DFT results

According to r2SCAN ΔSCF on r2SCAN+rVV10 geometries, a surface Co atom (bonded to 9 Co, and to B and Cl of the adsorbate; 0.1 Å above the adsorbate-free surface's top heavy atom; one of 3 alike) beside the adsorbed product of the step BCl3 → BCl2* + Cl* on pristine Co(0001) (coverage 1.19 per nm²) (remark: its lab check passed, but had no case like this; its calibration, in a metal, may not carry over; the product may have lower forms; about the mean of a spin-split line) has a core-level Co 2p3/2 binding energy (from the Fermi level, calibrated to one measured line) of 778.39 eV.